formula	case	theory	remark	ΔE_subst with ferromagnetic Ni(s) as source and Sc(s) as sink [eV]
Ni substituting for one Sc atom at a depth of 4.8 Å in Sc-terminated ScSi(010)	axes c < a < b	r2SCAN+rVV10 on rescaled rev-vdW-DF2 geometries	the same calculation in rev-vdW-DF2 missed its lab check on pure metals	2.56